DFT results

reaction Ru(chd)(CO)3* → Ru(chd)(CO)2* + CO* on Ru(10-15) precovered with 5.9 CO per nm², 1.69 nm² cell, chd: 1,3-cyclohexadiene / optB88-vdW//rev-vdW-DF2 (remark: the same calculation in rev-vdW-DF2 missed its lab check on clean surfaces' barriers; any barrier to entering the layer is left out) / apparent activation energy relative to the gas-phase reactant -3.63 eV